Calculations on Ge3 Pb1 (space group P-4m2) (wavelength: 1000, thickness: 10) with r2SCAN+rVV10, for the best-conducting or the mean polarisation (remark: above a zero of ε1 at 0.32 eV that is too damped to count) yield a lowest plasmon energy ħω_p (highest-conductivity or averaged polarization) of 14.75 eV.